Calculated properties

near-interfacial V_O defect containing 2 added H atoms, a-HfO2 on a-In2O3, a-In2O3 side of interface 1, d = 2.4 Å by HSE (remark: one site in one model; a lower structure may be missing; not checked against measurements) -> energy released on binding 2 free H atoms at constant charge +2 5.10 eV
amorphous In-Ga-Zn-O (In:Ga:Zn = 1:3:6), O atom (bonded to 1 Ga and 3 Zn; 3.93 Å from the defect) at interstitial H (charge +1; as a hydroxyl; nearest metals Ga at 2.4 Å, Zn at 2.4 Å, Zn at 2.6 Å, Ga at 3.2 Å and Zn at 3.4 Å) by r²SCAN (remark: such values missed their lab check; a learned potential made the glass) -> ¹⁷O C_Q -2.42 MHz, asymmetry parameter η of the electric field gradient tensor 0.79
amorphous Hf2Si2O5N2 network, reaction Hf-N + NH3 → Hf-NH2 + H-N of one molecule with one Hf-N bond, lowest value found among bonds of this type by rev-vdW-DF2 on r²SCAN+rVV10 geometries (remark: the same calculation in r2SCAN+rVV10 missed its lab check on reaction energies; a learned potential made the glass; the search is unsure in glasses with a metal; the attacked bond doesn't fully break) -> reaction energy ΔE referenced to the isolated molecule and the bare glass, negative if favorable -1.32 eV
initially bare rutile TiO2(110), after replacing 5.2 O per nm² by 2 Br each, removal of one surface atom as TiBr4(g), 1.15 nm² cell by RPBE//r²SCAN+rVV10 (remark: not checked against measurements; a rebuilt layer, which a real surface needn't reach; an upper bound; sensitive to the slab's thickness) -> lowest-energy removal cost among the sites examined, any ligands taken off the surface -1.07 eV
cubic Cu [No. 225], O interstitial by r²SCAN + defect scattering theory -> residual resistivity per atomic percent in the dilute limit 6.78 μΩ cm per at.%
gas-phase reaction [Al(NCO)3]2 → 2 Al(NCO)3 by r²SCAN-D4//PBE0-D3(BJ) (remark: not checked against measurements) -> dissociation enthalpy (T = 298 K) 192.3 kJ/mol
theta-Al2O3 [C2/m], N on O's site, in its lowest form at each charge by HSE (remark: not checked against measurements) -> ΔE^f (q = +1, E_F = E_v, hydrostatic, ΔV/V_0 = -1.5%) 74 meV, ΔE^f (q = +1, E_F = E_v, hydrostatic, ΔV/V_0 = +1.5%) -72 meV, strain-induced shift in formation energy under -2% in-plane biaxial strain on (001), q = +1, E_F = E_VBM 473 meV, strain-induced shift in formation energy under +2% in-plane biaxial strain on (001), q = +1, E_F = E_VBM -446 meV, ΔE^f (q = +1, E_F = E_v, σ ∥ [100], ε = -1%) 135 meV, ΔE^f (q = +1, E_F = E_v, σ ∥ [100], ε = +1%) -131 meV
the reaction RuH2(PF3)4(g) + O3(g) → Ru(s) + 4 PF3(g) + O2(g) + H2O(g) by ωB97M(2) with measured sublimation enthalpies (remark: the same calculation in ωB97M-V missed its lab check) -> ΔH_rxn(298 K) -1.75 eV
low-density a-InGaZnO4 (ρ = 5.53 g/cm³), Zn atom (bonded to 3 O; 2.66 Å from the defect) at an O vacancy holding one H (charge -1; as H on metal; the missing O was bonded to 1 Ga and 3 Zn; nearest metals Zn at 2.0 Å, Ga at 2.2 Å, Zn at 2.5 Å, Zn at 2.5 Å and Zn at 2.7 Å) by HSE06 on r²SCAN geometries (remark: such values missed their lab check; a learned potential made the glass; it may ionize in a larger cell; metals trap two of the electrons, and in HSE06 such forms are almost never as stable as charge +1) -> ⁶⁷Zn C_Q -19.3 MHz
dissociative electron attachment to gas-phase NbOF2 yielding NbOF⁻ + F by B2GP-PLYP-D3(BJ)//ωB97X-D3(BJ) (remark: not checked against measurements; a ground state's spin is unsure) -> thermochemical reaction threshold ΔE(0 K) 5.05 eV
tetragonal Zr3Te [No. 82], relaxed using the r2SCAN functional by r²SCAN with spin–orbit coupling -> (ρ₀λ)_a, constant mean free path 39.7 ×10⁻¹⁶ Ω m², product of bulk resistivity and electron mean free path for current along c, with constant mean free path 51.8 ×10⁻¹⁶ Ω m², product of bulk resistivity and electron mean free path ρ_0λ (constant λ, conductivity averaged over directions) 43.0 ×10⁻¹⁶ Ω m²
adsorbed HCOOH on Mo(110) with preadsorbed Cl at 8.0 atoms/nm², lateral cell area: 1.12 nm² by rev-vdW-DF2 -> shortest adsorbate-to-substrate O–Mo bond distance 2.09 angstrom, shortest adsorbate-to-substrate C–Mo bond distance 2.31 angstrom, longest intra-adsorbate O-C bond length 1.47 angstrom, C-H bond length of the adsorbed species 1.10 angstrom, O-H bond length of the adsorbed species 0.99 angstrom
fcc aluminum (111) junction containing 8 oxygen atoms per square nanometre at the interface, written bottom/top, close-packed rows ∥, the two leads aligned with each other by r²SCAN (remark: an idealized interface) -> d_min(O-Al) 1.86 angstrom
isolated slab with 6 metal-atom layers built from bulk P42/nmc HfO2 in the (001) orientation, indices w.r.t. 3.6×3.6×5.2 Å cell, 1×2 in-plane repeat, clean by r²SCAN+rVV10 (remark: not checked against measurements; it may have no barrier to the lower form; only metastable) -> cation sublattice layer spacing L1–L2 (L1 at the surface, both faces averaged) 2.625 angstrom, cation sublattice layer spacing L2–L3 (L1 at the surface, both faces averaged) 2.603 angstrom, cation sublattice layer spacing L3–L4 (L1 at the surface, both faces averaged) 2.596 angstrom
molybdenite (MoS2) [No. 194], Mn dopant on a Mo site by r²SCAN+rVV10 with HSE06 band edges (remark: less sure for a partly filled d or f shell; this method missed its lab check) -> transition level ε(0/-1) measured from the VBM 0.85 eV, transition level ε(0/-1) measured down from the CBM 0.63 eV
beta-Ga2O3 [C2/m], Pd migration by the interstitial mechanism, path: the lowest for long-range travel along one line, charge +2 by HSE (remark: not checked against measurements) -> E_mig 1.07 eV
O-terminated TiN(111) (1 ML of O on the sites of the next N layer, with H on one third of the O atoms), C atom (bonded to 3 H and In; one of 3 alike) of intact adsorbed InMe3, surface concentration Γ = 1.08 nm⁻² by r²SCAN on r²SCAN+rVV10 geometries (remark: an idealized termination; the hole is probably overscreened in this small cell) -> final-state Bader charge of C, including the core-hole charge -1.22 e, adsorbate's uptake of Bader electrons in response to core ionisation (overstates the charge transfer) 0.26
α-quartz SiO2 [No. 154], Re dopant on a Si site, total magnetic moment 1 μB for q = +2 and 2 μB for q = +1 by DD-r²SCAN (remark: such values missed their lab check) -> Franck–Condon energy E_FC in final charge state +2, from the ground-state geometry of initial charge state +1 1.36 eV, Huang–Rhys factor in charge state +2, starting from the geometry of charge state +1 31, effective vibrational energy ħΩ of the charge +2 state along the +2/+1 configuration coordinate 36 meV, Franck–Condon energy E_FC in final charge state +1, from the ground-state geometry of initial charge state +2 1.40 eV, Huang–Rhys factor in charge state +1, starting from the geometry of charge state +2 29, effective vibrational energy ħΩ of the charge +1 state along the +2/+1 configuration coordinate 40 meV
Si(110) with top-site H termination (one H per top Si atom) and 2.4 Cl per nm² substituted for H, removal of one surface atom as SiCl2(g), A = 1.25 nm² per surface cell by r²SCAN+rVV10 (remark: not checked against measurements; an upper bound) -> lowest-energy removal cost among the sites examined, any ligands taken off the surface 5.30 eV
atomic Cl adsorbed on Ni/Si-terminated NiSi(111) precovered with 1.9 acac per nm², 1.54 nm² cell, acac: acetylacetonate by optB88-vdW//rev-vdW-DF2 (remark: the same calculation in rev-vdW-DF2 missed its lab check on clean surfaces; the clean surface's cell may differ in width) -> weakening of adsorption relative to the clean surface (positive if weaker) 0.00 eV
clean W-terminated WC(0001) surface with an adsorbed Ir_2 cluster, not reacted with the substrate by RPBE (remark: the same calculation in r2SCAN+rVV10 missed its lab check) -> energy of the heaped or upright form less the flat-lying form 3.92 eV
the gas-phase dissociative electron attachment e⁻ + AlF(NH2)2 → AlF(NH2) + NH2⁻ by r²SCAN-D4//ωB97X-D3(BJ) (remark: not checked against measurements) -> thermochemical reaction threshold ΔE(0 K) 3.80 eV
TiN(001)/a-ZrO2/TiN(001) stack with 5.2 extra O atoms per nm², O atom (bonded to 4 Zr at 2.06 to 2.53 Å; 4.1 Å into the amorphous ZrO2 from the electrode's outer plane) in a stack by r²SCAN (remark: one small model of the interface) -> ground-state QTAIM charge of O -1.33 e, number of extra electrons on the core-ionised atom in bands within approximately 1 eV of the Fermi level 0.00
SiOₓ glass (x = 1.75, simulated as Si40O70), reaction Si-O + HF → Si-F + H-O of one molecule with one Si-O bond, in the final state of the reaction at Si in 4-fold O coordination, cleaving a typical 1.62 Å bond to O that linked 2 Si at an angle of 135° by r²SCAN+rVV10 (remark: the glass is a bond-switching model; the attacked bond doesn't fully break) -> Si···O separation of the attacked centre and the leaving atom 1.87 angstrom, distance between the attacked Si and the F of the molecule 1.67 angstrom, distance d(F–H) between the molecule's F and the H being transferred 3.21 angstrom, distance between the leaving O and the transferred H 0.99 angstrom
amorphous In-Ga-Zn-O (In:Ga:Zn = 3:1:1), O atom (neighbours In at 2.12 Å (which has 6 O), In at 2.13 Å (6 O), In at 2.14 Å (4 O); 2.59 Å from the defect) at interstitial H (charge -1; as H on metal; nearest metals In at 1.8 Å, Ga at 1.9 Å, In at 2.8 Å, In at 3.0 Å and In at 3.2 Å) by HSE06 ΔSCF on r²SCAN geometries (remark: not checked against measurements; a learned potential made the glass; usually not the lowest form at this charge; without the cell's charged background, about 0.2 eV higher per unit of positive charge) -> core-electron binding energy shift ΔCEBE of O 1s from the O mean in the defect-free film -0.77 eV
CaCu5-type Cu5Sr [No. 191] by r²SCAN with spin–orbit coupling (remark: not checked against measurements) -> e-ph coupling constant 0.300, a-axis transport EPC constant 0.278, transport electron-phonon coupling constant λ_tr along c 0.327, logarithmic average phonon frequency ω_log 13.5 meV
gas-phase dissociation MoCl2(PMe3)2 → MoCl2(PMe3) + PMe3 by ωB97M-V//ωB97X-D3(BJ) (remark: not checked against measurements; a ground state's spin is unsure) -> energy required to break the bond at T = 0 K 1.49 eV
amorphous Ta2O5 with 4.7×10¹⁴ OH/cm², reaction MoCl5 → MoCl4* + Cl* at a full inhibitor layer of aniline (bound by aniline + OH* → C6H6N* + H2O; 3.9 per nm²), slab cell with a surface area of 1.27 nm² by r²SCAN+rVV10 (remark: not checked against measurements; from a constrained structure, not a true saddle; its electronic state is in doubt; one patch of a glass that a learned potential made; the adsorbed precursor is ionized, so this holds only at about one per cell; the constraint may raise the top; the slab has a lower form) -> barrier height measured from the adsorbed state 2.11 eV
iodine–gold neutral-atom pair in isolation, lowest electronic state found, head-on collision, vs. center-of-mass energy by scalar-relativistic Hartree-Fock (remark: not checked against measurements) -> minimum approach distance at an energy of 1 eV 2.087 angstrom, minimum approach distance at an energy of 3 eV 1.981 angstrom, minimum approach distance at an energy of 10 eV 1.787 angstrom, minimum approach distance at an energy of 30 eV 1.558 angstrom, minimum approach distance at an energy of 100 eV 1.284 angstrom, minimum approach distance at an energy of 300 eV 1.038 angstrom
cleavage of iodine from surface-bound SiI2, with SiI and I both staying adsorbed, on CoSi2(111) terminated by silicon by RPBE//rev-vdW-DF2 -> activation barrier relative to the adsorbed reactant 0.26 eV, transition-state energy referenced to the vapor-phase reactant -1.36 eV
aqueous Si-C bond breaking by two HF etchant molecules in the Si(OH)3-CH3 cluster model of low-k carbon-doped oxide, associative reaction path, 1 M etchant as a preformed complex, 3 added explicit waters by r²SCAN-D4/SMD//B3LYP-D4 (remark: this method missed its lab check) -> ΔG(separated reactants → reactant complex) at 25 °C 15.1 kJ/mol, Gibbs free energy of the first transition state (Si-F bond formation) relative to the separated reactants at 25 °C 63.2 kJ/mol, ΔG_IM relative to the sum of the isolated reactants (adduct intermediate, T = 25 °C) 54.7 kJ/mol, G_rel of TS2 (Si–C scission + 2 H transfers, 25 °C, zero at isolated reactants) 146.9 kJ/mol, Gibbs free energy of the product complex relative to the separated reactants at 25 °C -95.2 kJ/mol
bare W(110) surface, reaction [C4H12NSi]* + Mo(NMe2)4 → NMe2* + [C4H12NSi]Mo(NMe2)3* (Mo(NMe2)4 = tetrakis(dimethylamido)molybdenum) at a full inhibitor layer of bis(dimethylamino)dimethylsilane (bound by SiMe2(NMe2)2 → SiC4H12N* + C2H6N*; 1.3 per nm²), lateral cell area 1.48 nm², under 10 Pa of gas by transition-state theory on optB88-vdW//r²SCAN+rVV10 (remark: not checked against measurements; from a constrained structure, not a true saddle; the final products' energy is unknown; with estimated vibrations) -> log10 of the net rate per site in s⁻¹ at 150 °C, ignoring competing reactions -42.5, log10 of the net rate per site in s⁻¹ at 250 °C, ignoring competing reactions -35.6, log10 of the net rate per site in s⁻¹ at 350 °C, ignoring competing reactions -30.8